{"formula": "ordered Mg0.25Hg0.25Zn0.5Te", "sg": "P3m1, no. 156", "case": "-3% biaxial strain in the (0001) plane, other dimensions held", "xc": "PBE0", "calculated smallest direct gap [eV]": 2.079, "energy relative to the unstrained cell [meV/atom]": 18.86, "mean in-plane stress, positive in tension [GPa]": -3.384}
{"formula": "ordered Sc0.2In0.6Ga0.2N", "sg": "R3m, no. 160", "case": "-1.5% biaxial strain in the (0001) plane", "xc": "HSE06", "lowest optical phonon at the zone centre (negative if imaginary) [cm⁻¹]": 51.57}
{"formula": "Rb2NaAlCl6", "sg": "Fm-3m", "xc": "PBEsol", "median energy of the optical transitions [eV]": 9.656}
{"formula": "MnAu2", "sg": "Immm", "case": "on the lattice of MnPt2", "xc": "PBEsol+SOC", "net moment [μB per atom]": 1.29, "lab value": "unstrained MnAu2 (tetragonal, I4/mmm): saturation moment per atom = 1.16 μB (in a saturating field, field-induced ferromagnetic state, extrapolated to infinite field and 0 K, magnetization)"}
{"formula": "Sc-Ni-Al compound Sc2NiAl", "sg": "P4/mmm, no. 123", "xc": "PBEsol", "elastic Debye temperature [K]": 420.2}
{"formula": "AlSiP", "sg": "P3m1, no. 156", "case": "-3% biaxial strain in the (0001) plane", "xc": "PET-MAD-S 1.6+D3(BJ) (machine-learned potential)", "mean lattice thermal conductivity at 300 K [W/(m K)]": 100.5, "lattice thermal conductivity across the c axis at 300 K [W/(m K)]": 103.3, "lattice thermal conductivity along the c axis at 300 K [W/(m K)]": 94.93, "mean lattice thermal conductivity at 300 K with a single isotope of each element [W/(m K)]": 101.9}
{"formula": "HfRhPt", "sg": "P63/mmc", "xc": "r2SCAN", "density of states within about 0.2 eV of the Fermi level [states/eV per atom]": 0.557, "Drude plasma energy (mean over directions) [eV]": 3.846, "Drude plasma energy (in the basal plane) [eV]": 3.666, "Drude plasma energy (along c) [eV]": 4.182, "resistivity times mean free path, ρλ (mean over directions) [10⁻¹⁶ Ω m²]": 14.57, "resistivity times mean free path, ρλ (in the basal plane) [10⁻¹⁶ Ω m²]": 18.26}
{"formula": "lithium cadmium tin bromide (Li2CdSnBr6)", "sg": "R3, no. 146", "case": "+1.5% biaxial strain in the (10-10) plane", "xc": "HSE06", "volume [Å³ per atom]": 28.4}
{"formula": "cobalt palladium platinum nitride (CoPdPt2N)", "sg": "P4/mmm, no. 123", "case": "on the lattice of CoPdNi2N", "xc": "MACE-MPA-0 (machine-learned potential)", "lowest optical phonon at the zone centre (negative if imaginary) [cm⁻¹]": -119.0}
{"formula": "Sb2OSeS", "sg": "P1", "xc": "HSE06", "energy of formation [eV per atom]": -0.59}
{"formula": "strontium zinc sulfide (SrZn4S5)", "sg": "C2/m, no. 12", "xc": "MACE-MPA-0 (machine-learned potential)", "lowest optical phonon at the zone centre (negative if imaginary) [cm⁻¹]": -97.68}
{"formula": "spinel CuGa2O4", "xc": "MACE-MPA-0 (machine-learned potential)", "highest zone-centre vibration of the computed cell [cm⁻¹]": 577.0}